First-principles data

According to r2SCAN, Nb_Rh in RhAl (#221) (chemical potentials bounded by the elemental phases or spontaneous vacancy formation, competing compounds not considered) (remark: not checked against measurements) has a heat of solution of bulk niobium at the Rh-rich limit of 2.84 eV and a heat of solution of bulk niobium at the Al-rich limit of 1.06 eV.
According to r2SCAN-D4/SMD//B3LYP-D4, the reaction of the HF2⁻ anion with Zr(OH)3–OZr(OH)3 (model compound for ZrO2) that cleaves the Zr–O linkage in water (microsolvated with 1 extra explicit H₂O, c(etchant) = 1 mol L⁻¹, new group adds to the metal first) (remark: this method missed its lab check; in ωB97M-V/SMD it lies below a neighboring minimum, so is no barrier from that side; includes the metal's uptake of water; the metal may hold too few waters; with so few waters the separated reactants lie too high, so the etchant seems too reactive; forms with a further bridge, which can be much lower, were left out) has a relative Gibbs energy of TS4 (Zr-O bond breaking, 25 °C, separated reactants set to zero) of -73.5 kJ/mol.
According to r2SCAN, an O atom (bonded to 3 Ga; 3.11 Å from the defect) at interstitial H (charge -1; as a hydroxyl; nearest metals Ga at 2.4 Å, Ga at 2.6 Å, Ga at 2.7 Å, Ga at 2.7 Å and Ga at 2.8 Å) in amorphous InGaO_x (In/Ga = 1/5) (remark: such values missed their lab check; a learned potential made the glass; metals trap two of the electrons, and in HSE06 such forms are almost never as stable as charge +1) has a ¹⁷O quadrupolar coupling constant C_Q of 5.49 MHz and an asymmetry parameter of the nuclear quadrupole interaction of 0.37.
At the RPBE//rev-vdW-DF2 level, the reaction 5 Ti(CH3)2Cp2(g) + 13 SiH3N(CH3)2(g) → Ti5Si3(s) + 10 cyclo[CH(SiH3)CHCHCHCH](g) + 13 CH3NCH2(g) + 5 C2H4(g) + 16 H2(g) (remark: this method missed its lab check, putting depositions too far uphill) shows a ΔE_rxn (electronic) of 21.63 eV, a ΔrG at 200 °C, pi = 1 bar for every gas of 0.75 eV, a ΔrG at 300 °C, pi = 1 bar for every gas of -2.85 eV and a ΔrG at 400 °C, pi = 1 bar for every gas of -6.47 eV.
At the PBEsol on HSE06 geometries level, the V_B–Si_B complex in c-BN (charge +1, spin 3/2, about Cs symmetry, nucleus: N with 3 B at 1.53 Å, with the most spin) shows a ¹⁴N Fermi contact hyperfine constant of 11.5 MHz, a ¹⁴N anisotropic hyperfine constant b (A∥ = a + 2b) of 10.2 MHz, a ¹⁴N nuclear quadrupole coupling constant of 1.92 MHz and a spin density integrated over the atom's Voronoi cell of 0.598 electrons.
At the HSE06 ΔSCF on r2SCAN+rVV10 geometries level, an N atom (bonded to 2 C and Hf; one of 2 alike) of intact adsorbed Hf(NMe2)4 on clean m-HfO2(001) (adsorbate coverage of 0.95 per nm²) (remark: its lab check passed, but had no case like this; the surface is metastable, as it has a lower form; partly dissociated, with a bond stretched by over 18%; includes a rearrangement of the slab) shows a N 1s core ionization energy (relative to the vacuum level of the surface with no adsorbate, calibrated using one experimental peak) of 402.74 eV.
At the PBEsol on HSE06 geometries level, the Zr_Si–Hf_Si complex in alpha-quartz SiO2 (charge -1, spin 1/2, about C1 symmetry, nucleus: O with 2 Si at 1.61 to 1.62 Å, 3.58 Å from the atom with the most spin) (remark: a lower, rearranged state exists) shows a Fermi contact hyperfine coupling a_iso of ¹⁷O of -18.3 MHz, a ¹⁷O anisotropic hfi parameter (A∥ − a)/2 of -0.94 MHz, an oxygen-17 quadrupole coupling constant (QCC) of -4.99 MHz and a spin density integrated over the atom's Voronoi cell of 0.030 electrons.
At the r2SCAN level, the V_N–B complex in V2N (#162) (lowest-energy N site, B coordinated to 6 V) (remark: rough, from a coarse k-mesh) shows a relaxation volume ΔV_rel of 3.1 Å^3.
According to harmonic transition-state theory on r2SCAN+rVV10//rev-vdW-DF2, splitting of Ru(C2H4)Cl3* into RuCl3* + C2H4* on the mixed aluminum/ruthenium-terminated RuAl(110) surface (remark: the same calculation in rev-vdW-DF2 missed its lab check on barriers; the slab's lower magnetic state isn't used) has a 200 °C forward rate constant, log10(k/s⁻¹) of 12.0, a 300 °C forward rate constant, log10(k/s⁻¹) of 12.2, a 400 °C forward rate constant, log10(k/s⁻¹) of 12.3 and a log10 of the reverse rate constant in s⁻¹ at 300 °C, per site at unit coverages of 12.5.
At the RPBE on rescaled r2SCAN geometries level, a freestanding 0.65 nm (11-20) film of MoP (#187) (4-atomic-layer slab, ordered H adsorption on the top side at a coverage of 5.6 × 10¹⁴ atoms/cm², conduction along [0001] at 300 K) (remark: not checked against measurements; functionals differ widely on its moments) shows a ballistic conductance per unit width of 4.63 G₀/nm, a ballistic conductance per unit area of 0.551 ×10¹⁵ S/m², a conductance per unit cross section relative to bulk in the ballistic limit of 0.748, a CRTA conductivity divided by the bulk value at identical τ of 0.409, a percentage of ballistic conductance carried by majority-spin electrons of 48 % and a ballistic conductance ratio G/G_clean (same crystallographic direction) of 0.855.
At the r2SCAN with HSE06 band edges level, Pd_i in ordered In0.25Al0.75As (#215) (ordered phase of the alloy, optimal growth conditions for incorporation, Pd chemical potential -0.75 eV relative to its elemental reference) (remark: a lower state may be missing; the defect may not keep this charge in a larger cell; not checked against measurements) shows a formation energy in the -1 charge state with the Fermi level at the valence band maximum of 4.02 eV.
At the HSE06 level, Nb_Si in Si2CN4 (#41) (remark: less sure for a partly filled d or f shell; the carriers may be the host's own; a charge may not be stable; the host's gap may be too narrow; this method missed its lab check) shows a (2−/−) CTL above the VBM of 5.10 eV and a (2−/−) CTL below the CBM of 0.69 eV.